Simulation summary

Compound  Symmetry  Theory  Calculated smallest direct gap [eV]  experimental value
KCl  P63/mmc  DFT-LDA  4.596  KCl (Fm-3m): band gap = 8.7 eV